Sc3Al in P63/mmc, (30-31) surface | r2SCAN meta-GGA | surface energy 1.36 J/m2
wurtzite SiC | Boltzmann equation in r2SCAN | share of the lattice thermal conductivity that is tunnelling between modes at 300 K by the Boltzmann equation in r2SCAN 0.01 % | ratio of the lattice thermal conductivity in r2SCAN at 300 K in the best direction to that in the worst 1.17 | lattice thermal conductivity in r2SCAN at 300 K in the worst direction 428.99 W/(m K) | mean width of the phonons, as a share of their frequency, in r2SCAN at 300 K 0.1 % | mean lattice thermal conductivity at 300 K by the Boltzmann equation in r2SCAN 477.40 W/(m K); vs observed: SiC (4H, P63mc): thermal conductivity 4.9 W/(cm K), or 490 W/(m K) (very high purity, lightly n-type)